{"compound": "amorphous multicomponent oxide with In, Ga and Zn cations in a mole ratio of 1:1:2", "system": "Zn atom (with a share of the trapped electrons; neighbours O at 2.00, 2.18 and 2.19 Å; nearest metal In at 2.56 Å; 1.62 Å from the defect) at an O vacancy holding one H (charge -1; as H on metal; the missing O was bonded to 1 In and 2 Zn; nearest metals Zn at 1.6 Å, Zn at 1.9 Å, In at 2.0 Å, Zn at 3.0 Å and Zn at 3.1 Å)", "method": "LAK ΔSCF on r2SCAN geometries", "remark": "not checked against measurements; a learned potential made the glass; it may ionize in a larger cell; metals trap two of the electrons, and in HSE06 such forms are almost never as stable as charge +1; without the cell's charged background, about 0.2 eV higher per unit of positive charge", "Zn 2p binding energy relative to the average for zinc in the defect-free film [eV]": -0.05}
{"compound": "amorphous InGaZnO4 (cooled at 270 K/ps)", "system": "Zn atom (neighbours O at 1.90, 1.97 and 2.10 Å; H at 1.62 Å; nearest metal Zn at 2.83 Å; 1.62 Å from the defect) at an O vacancy holding two H (charge 0; as two H on metals; the missing O was bonded to 3 Zn; nearest metals Zn at 1.6 Å, Zn at 2.1 Å, Zn at 2.3 Å, Zn at 3.1 Å and In at 3.7 Å)", "method": "LAK ΔSCF on r2SCAN geometries", "remark": "not checked against measurements; a learned potential made the glass", "Zn 2p binding energy relative to the average for zinc in the defect-free film [eV]": 0.05}
{"compound": "a-In-Zn-O (cation ratio In:Zn = 1:3)", "system": "Zn atom (neighbours O at 1.91, 1.94, 2.01 and 2.06 Å; nearest metal Zn at 2.66 Å), defect-free, melt-quenched sample 3", "method": "HSE06 ΔSCF on r2SCAN geometries", "remark": "not checked against measurements; a learned potential made the glass", "Zn 2p binding energy relative to the average for zinc in the defect-free film [eV]": -0.42}
{"compound": "amorphous multicomponent oxide with In, Ga and Zn cations in a mole ratio of 1:1:4", "system": "Zn atom (with a share of the trapped electrons; neighbours O at 1.91, 1.99 and 2.10 Å; nearest metal Zn at 2.42 Å; 1.83 Å from the defect) at an O vacancy (charge 0; the missing O was bonded to 1 In and 3 Zn; nearest metals Zn at 1.5 Å, Zn at 1.7 Å, Zn at 1.8 Å, In at 2.3 Å and Zn at 3.3 Å)", "method": "r2SCAN ΔSCF", "remark": "not checked against measurements; a learned potential made the glass", "Zn 2p binding energy relative to the average for zinc in the defect-free film [eV]": 0.20}